Simulation summary

## Si(100)-(2×1):H,OH with one of each on every dimer and all OH along the same edge of the row, C atom (in C12H33HfN4; bonded to 3 H and C; C-C 1.53 Å; one of 3 alike) of reacted Hf(NEtMe)4 (turned into C12H33HfN4 (with H from the slab, on O)), θ = 0.42 nm⁻²
r2SCAN on r2SCAN+rVV10 geometries results
remark: other products may be lower
net Bader charge of the carbon atom in the ground state: 0.04 e
q_Bader(C) with the core hole (hole charge included): -1.09 e
adsorbate's uptake of Bader electrons in response to core ionisation (overstates the charge transfer): 0.10
range (max − min) of C 1s shifts over like atoms in the initial-state approximation: 0.21 eV

## clean Ru(0001) surface, C atom (in CH3Cl2Si; bonded to 3 H and Si) of reacted SiMeCl3 (split into CH3Cl2Si (on Ru) and Cl (on Ru)), θ = 0.99 nm⁻²
r2SCAN on r2SCAN+rVV10 geometries results
remark: other products may be lower
net Bader charge of the carbon atom in the ground state: -0.73 e
q_Bader(C) with the core hole (hole charge included): -1.40 e
adsorbate's uptake of Bader electrons in response to core ionisation (overstates the charge transfer): 0.72

## amorphous SiO₂ with a surface Si-CH₃ density of 4.1 nm⁻², C atom (in C4F5; bonded to F and 2 C) of reacted hexafluorobutadiene (split into C5H3F5 (with CH3 from the slab, with no bond to the surface) and F (on Si)), θ = 0.69 nm⁻²
r2SCAN on r2SCAN+rVV10 geometries results
remark: one small patch, and a learned potential made the glass; other products may be lower
net Bader charge of the carbon atom in the ground state: 0.58 e
q_Bader(C) with the core hole (hole charge included): -0.41 e
adsorbate's uptake of Bader electrons in response to core ionisation (overstates the charge transfer): 0.18

## gaseous cyclohexene, C atom (bonded to 2 H and 2 C; C-C 1.53 Å; one of 2 alike), in the isolated-molecule limit
r2SCAN on r2SCAN+rVV10 geometries results
net Bader charge of the carbon atom in the ground state: 0.05 e
q_Bader(C) with the core hole (hole charge included): -1.07 e

## Mo(110) with half a monolayer of O adsorbed at three-fold hollows in a (2×1) pattern, C atom (bonded to 3 H and N; C-N 1.45 Å) of intact adsorbed HfCp(NMe2)3, θ = 0.89 nm⁻²
r2SCAN on r2SCAN+rVV10 geometries results
remark: at best metastable, as a reacted form is lower; the hole is probably overscreened in this small cell
q_Bader(C) with the core hole (hole charge included): -0.76 e
adsorbate's uptake of Bader electrons in response to core ionisation (overstates the charge transfer): 0.39

## bare α-Al2O3(0001), C atom (bonded to 3 H and Si; one of 6 alike) of intact adsorbed SiMe3(NHSiMe3), coverage 0.73 per nm²
r2SCAN on r2SCAN+rVV10 geometries results
net Bader charge of the carbon atom in the ground state: -0.82 e
q_Bader(C) with the core hole (hole charge included): -1.45 e
adsorbate's uptake of Bader electrons in response to core ionisation (overstates the charge transfer): 0.09
range (max − min) of C 1s shifts over like atoms in the initial-state approximation: 0.58 eV

## bare monoclinic HfO2(-111), C atom (bonded to H, N and C; one of 2 alike) of intact adsorbed pyridine, coverage 0.76 per nm²
r2SCAN on r2SCAN+rVV10 geometries results
net Bader charge of the carbon atom in the ground state: 0.49 e
q_Bader(C) with the core hole (hole charge included): -0.72 e
adsorbate's uptake of Bader electrons in response to core ionisation (overstates the charge transfer): 0.17
range (max − min) of C 1s shifts over like atoms in the initial-state approximation: 0.06 eV

## bare CoSi2(111), ending in a Si-Co-Si trilayer, C atom (bonded to 3 H and C; one of 3 alike) of intact adsorbed tBuNH2, coverage 0.91 per nm²
r2SCAN on r2SCAN+rVV10 geometries results
remark: the hole is probably overscreened in this small cell
q_Bader(C) with the core hole (hole charge included): -1.12 e
adsorbate's uptake of Bader electrons in response to core ionisation (overstates the charge transfer): 0.27